Task: estimate the HSE06+D3(BJ) result for Ni2CuTe2S4 (space group Cm) (remark: doubtful: the cell and its end members may not have kept one structure).
Answer: energy of mixing from Ni2CuTe6 and Ni2CuS6 in the C2/m structure 66.11 meV/atom

Q: What does LDA give for CuNi2S5Te (space group Cm) (remark: doubtful: it includes the strain energy of another functional's geometry)?
A: The energy of mixing from Ni2CuTe6 and Ni2CuS6 in the C2/m structure is 43.80 meV/atom.